DFT results

| crystal | space group | system | theory | remark | result |
|---|---|---|---|---|---|
| ordered RbI₁.₇₅Cl₀.₂₅ | No. 38 | - | DFT-PBEsol | - | hole eff. mass (directional harmonic avg.) 0.919 m₀; frequency of the highest optical mode at Γ in the computed cell 238.8 cm⁻¹ |
| rock-salt zirconium carbide | - | zinc-for-zirconium substitution (Zn_Zr), substituted fraction x = 1/16 | DFT-PBEsol | - | cell length a 4.662 Å; doped-site bond distance d_avg, averaged over the 6 nearest neighbours 2.380 Å; ΔV_atom/V_atom -0.465 % |
| (100)-oriented Li₂MnTeO₆ surface | No. 5 | thickness t = 7.1 Å | HISS | - | electron affinity (EA) 5.29 eV |
| calcium magnesium vanadium oxide (Ca₂MgV₂O₈) | No. 166 | - | revTPSS | doubtful: it includes the strain energy of another functional's geometry | formation enthalpy -2.59 eV/atom |